DFT results

## Zr3B4 (Immm)
WC results
remark: doubtful: it includes the strain energy of another functional's geometry
E_form: -0.88 eV atom⁻¹

## Ti2CAs (R-3m, No. 166)
DFT (r2SCAN) results
E_form: -0.96 eV atom⁻¹

## MgZn3Se4 (Pmm2)
DFT (r2SCAN) results
E_form: -0.99 eV atom⁻¹

## Co2AlGe2 (P-3m1, No. 164)
DFT (r2SCAN) results
E_form: -0.19 eV atom⁻¹